DFT results

| Crystal | Symmetry | Case | measured | Theory | Remark | Result |
|---|---|---|---|---|---|---|
| CaWO3 | Imma | - | - | DFT (PBEsol) | - | heat of formation -2.42 eV per atom |
| CaLaPt2Ni6B2 | P6/mmm | ε_biax = +2% in the (0001) plane, all other strains zero | - | DFT (PBEsol) | - | density of electronic states g(E) within roughly 0.4 eV on either side of the Fermi level 0.488 states/eV per atom; strain energy per atom 12.12 meV atom⁻¹; average in-plane normal stress (+ tensile, − compressive) 7.047 GPa |
| Ti2Co | I4/mcm | - | Ti2Co (Fd-3m): band gap 0 eV (a metal, no gap) | DFT (PBEsol) | - | computed E_gap 0.00 eV |
| MgCdHfO4 | Imma | constrained to the MgZnHfO4 lattice | - | DFT (r2SCAN) | - | ⟨dNN⟩ 2.039 Å; average nearest-neighbor distance at the 4-coordinate Cd site 2.104 Å |
| RbYIn2Cl6 | R3 | - | - | r2SCAN+rVV10 | - | harmonic mean of the directional hole effective masses 2.448 m_e |
| Ca2BiNbO6 | C2/m | - | - | DFT (r2SCAN) | - | average electron effective mass 0.50 m_e |
| Rb2NaTa3O9 | P-3m1 | constrained to the K2NaTa3O9 lattice | - | MACE-MPA-0 (machine-learned potential) | - | polycrystalline shear modulus in the Voigt-Reuss-Hill approximation 118.3 GPa; Hill-averaged Young's modulus 295.8 GPa; elastic stiffness coefficient c11 350.4 GPa; elastic stiffness coefficient c12 111.6 GPa; elastic stiffness coefficient c13 131.4 GPa; elastic stiffness coefficient c33 325.8 GPa |
| CdSnZn2O4 | P2/m | - | - | hybrid DFT (HSE06) | - | computed E_gap 0.71 eV |
| GaAlN2 | C2/m | - | - | DFT (r2SCAN) | - | harmonic mean of the directional hole effective masses 0.639 m_e |
| C5H4N2O3Se2 | P-1 | at p = 1.5 GPa | - | r2SCAN+D3(BJ) | - | volume 10.8 Å3/atom |
| Mn5Fe6Si | Immm | - | - | MACE-MPA-0 (machine-learned potential) | without LO-TO splitting | highest phonon wavenumber at q = 0 (without LO–TO splitting) 323 cm⁻¹ |
| LaAlSe3 | Pm-3m | - | - | DFT (PBEsol) | - | lowest optical phonon frequency at Γ (imaginary shown as negative) -75.68 cm⁻¹ |
| InGa3Al2N6 | C222 | -3% biaxial strain in the (001) plane, other dimensions held | - | DFT (r2SCAN) | - | static dielectric constant ε0 8.9 |
| MnPt3 | P4/mmm | (001) in-plane biaxial strain of +0.8% | unstrained MnPt3 (Cu3Au type, Pm-3m): ordered moment 3.6 μB (for Mn, 77 K, neutron diffraction and magnetization) | DFT (PBEsol) | - | density of electronic states g(E) within roughly 0.4 eV on either side of the Fermi level 0.904 states/eV per atom; highest spin magnetic moment among all atomic sites 3.271 μB; average in-plane normal stress (+ tensile, − compressive) 2.630 GPa |
| Li3SbSSe3 | R3m | - | - | SevenNet-0 (machine-learned potential) | - | polycrystalline shear modulus in the Voigt-Reuss-Hill approximation 4.25 GPa; Hill-averaged Young's modulus 10.45 GPa; elastic stiffness coefficient c11 13.08 GPa; elastic stiffness coefficient c12 3.91 GPa; elastic stiffness coefficient c13 4.07 GPa; elastic stiffness coefficient c33 8.44 GPa |
| MnCoGe | P63/mmc | -1.5% axial strain in the [11-20] direction | - | DFT (r2SCAN) | doubtful | strain energy per atom 1.882 meV atom⁻¹; uniaxial normal stress (compression negative) -3.189 GPa |
| MnCo4Ga5 | P4/mmm | - | - | PET-OMat-S (machine-learned potential) | - | volume 12.3 Å3/atom |
| TiWN | P4/nmm | - | - | RPA@PBEsol | doubtful: it includes the strain energy of another functional's geometry | heat of formation -0.98 eV per atom |
| Ag4Ga4SeSTe6 | Pm | - | - | DFT (LDA) | doubtful: it includes the strain energy of another functional's geometry | heat of formation -0.13 eV per atom |
| YMn2C2 | I4/mmm | - | - | DFT (r2SCAN) | doubtful: it relaxed to a cell whose proportions differ from the given one's by over 8% | computed E_gap 0.00 eV |
| wolframite-type MgMoO4 | - | - | - | rMGGAC | - | median energy of optical transitions 6.318 eV |
| Sc2MnCuC | P4/mmm | - | - | DFT (LDA) | not the ground state; doubtful | lowest optical phonon frequency at Γ (imaginary shown as negative) 96.79 cm⁻¹ |
| RbTaBr6 | R-3m | - | - | DFT (PBEsol) | doubtful: two programs disagree under PBEsol | average electron effective mass 1.29 m_e |
| WV3C2N2 | P-6m2 | - | - | DFT (LDA) | doubtful: it includes the strain energy of another functional's geometry | heat of formation -0.71 eV per atom |